Computed values

Within r²SCAN+SOC, AgLa<sub>2</sub>Pd<sub>4</sub>Si<sub>3</sub> in P-4m2, tetragonal is found to have an average DOS within approximately ±0.4 eV of the Fermi level of 0.531 states/eV per atom.
Within HSE06 hybrid DFT, a (010) slab of Rh<sub>5</sub>V (roughly 11 Å in thickness, outermost Rh sites occupied by Ir) is found to have an E<sub>vac</sub> − E<sub>F</sub> of 5.13 eV.
Within r2SCAN meta-GGA, F substituting for O (3-fold site) in Sr2ScZrO6 in C2/m (1 in 18) is found to have a lattice parameter a of 10.06 Å, a unit cell dimension b of 5.780 Å, a unit cell dimension c of 5.815 Å, a ⟨d⟩ from the doped site to its 2 NNs of 2.230 Å and a lattice volume change on a per-atom basis of -0.078 %.
a Cd<sub>3</sub>Mg<sub>2</sub>S<sub>2</sub>Se<sub>3</sub>(010) slab in Cm, monoclinic (4.2 Å thick layer) was studied in HISS, where its VBM depth below vacuum equals 7.05 eV.
Sn<sub>In</sub> (site 2 of 2) in GaIn<sub>3</sub>N<sub>4</sub> in I-42m, tetragonal (8.33% Sn substitution) was studied in HSE06 hybrid DFT, where its calculated largest gap near E<sub>F</sub> equals 0.671 eV and its calculated energy gap between occupied and unoccupied states equals 0.000 eV.
Within DFT-LDA, V<sub>N</sub><sup>×</sup> (site 1 of 7) in AlIn<sub>2</sub>N<sub>7</sub>Sc<sub>4</sub> in Imm2, orthorhombic (28-site supercell, all Δμ = 0 relative to the elemental phases) (remark: doubtful: it includes the strain energy of another functional's geometry) is found to have an E<sub>form</sub> of 3.27 eV.
CdMgTe<sub>2</sub> in I-42d, tetragonal was studied in r2SCAN meta-GGA, where its electron band mass equals 0.16 m_e.
Within vdW-DF3-opt1, a neutral N-on-C antisite (next to 4 Hf and 2 Zr) in HfZrCN in P4mm (48-atom cell) is found to have an average DOS within approximately ±0.4 eV of the Fermi level of 0.245 states/eV per atom.
Rb<sub>i</sub><sup>×</sup> in LiO<sub>4</sub>Rb<sub>2</sub>V in Cmc2<sub>1</sub>, orthorhombic (32 atoms/cell) was studied in MS-PBEl, where its total spin moment per cell equals 1 Bohr magnetons and its maximum site-projected spin moment equals 0.848 Bohr magnetons.
a CrCs<sub>2</sub>I<sub>6</sub>In(110) slab in Fm-3m, cubic (8.3 Å thick layer) was studied in r2SCAN meta-GGA (remark: not the ground state), where its CBM depth below vacuum equals 4.64 eV.
Within MACE-MPA-0+D3(BJ) (machine-learned potential), I<sub>2</sub>S<sub>2</sub>Zr in C2/m, monoclinic is found to have a heat of formation of -1.20 eV per atom.
Within HSE06 hybrid DFT, Li<sub>i</sub><sup>×</sup> in B<sub>2</sub>KO<sub>6</sub>Sb in R-3, rhombohedral (40-site supercell, all Δμ = 0 relative to the elemental phases) (remark: doubtful: it includes the strain energy of another functional's geometry) is found to have an E<sub>form</sub> of 0.11 eV.
Within HSE06 hybrid DFT, a neutral Cu vacancy (site 2 of 3) in Sr2Cu4AsSb3 in P-4m2 (30-atom cell, from the pure elements) (remark: doubtful: it includes the strain energy of another functional's geometry) is found to have an E<sub>form</sub> of 0.74 eV.
Within HSE06 hybrid DFT, Ag substituting for Pt in Ti3Pt in Pm-3n (1 in 8) is found to have a substitution energy E<sub>sub</sub> of 2.99 eV.
Within rVV10, Au<sub>3</sub>F<sub>8</sub> in P2<sub>1</sub>/c, monoclinic is found to have an average DOS within approximately ±0.4 eV of the Fermi level of 0.274 states/eV per atom.
a GaRhSr<sub>2</sub>(11-20) slab in R3m, rhombohedral (8.6 Å thick layer) was studied in HSE06 hybrid DFT, where its calculated band gap equals 0.00 eV.
Within HISS, Ge<sub>In</sub> in antiperovskite InNSc<sub>3</sub> in Pm-3m, cubic (sublattice concentration 1/7) is found to have an average DOS within approximately ±0.4 eV of the Fermi level of 0.406 states/eV per atom.
Within HSE06 hybrid DFT, Fe<sub>Ru</sub> in Pd<sub>2</sub>RuTa in P4/mmm, tetragonal (sublattice concentration 1/8) is found to have an average DOS within approximately ±0.4 eV of the Fermi level of 0.349 states/eV per atom, an electron spin polarization in an energy window around E<sub>F</sub> of -21.85 %, a total spin moment per cell of 4.737 Bohr magnetons and a maximum site-projected spin moment of 3.360 Bohr magnetons.
Within HSE06 hybrid DFT, a neutral Al-on-Fe antisite in TaRuFeAl in F-43m (32-atom cell) (remark: doubtful) is found to have a calculated largest gap near E<sub>F</sub> of 1.228 eV, a total spin moment per cell of 0.250 Bohr magnetons and a maximum site-projected spin moment of 0.238 Bohr magnetons.
GaIr<sub>2</sub>W in P4/mmm, tetragonal was studied in HSE06 hybrid DFT, where its average DOS within approximately ±0.2 eV of the Fermi level equals 0.239 states/eV per atom and its mean Fermi speed equals 8.799 10⁵ m/s.
A neutral Si vacancy (site 7 of 7) in Si7C3Ge4 in Cm (42-atom cell) was studied in r2SCAN meta-GGA, where its displacement d<sub>max</sub> of the most displaced host atom equals 0.458 Å.
Within SG4, an AlF<sub>6</sub>K<sub>2</sub>(10-10) slab in P-3m1, trigonal (9.7 Å thick layer) (remark: doubtful: a missing or small moment may come from starting with too little spin, or none) is found to have an average DOS within approximately ±0.2 eV of the Fermi level of 1.500 states/eV per atom.
Zr7TiO4 in P3m1 was studied in r2SCAN meta-GGA, where its heat of formation equals -1.93 eV per atom.
Cl<sub>Te</sub> (site 2 of 2) in ScTe in P6<sub>3</sub>/mmc, hexagonal (sublattice concentration 1/16) was studied in MS0, where its substitution energy E<sub>sub</sub> equals 0.39 eV.